When orthorhombic KLiCrO$_{4}$ in Pna2$_{1}$, orthorhombic is calculated with DFT-r2SCAN, the band gap pressure coefficient is -14.6 meV/GPa, the calculated hydrostatic deformation potential of the gap (dE_g/dlnV) is 0.45 eV, the calculated volume deformation potential of the minimum direct band gap is 0.43 eV and the B is 30.7 GPa.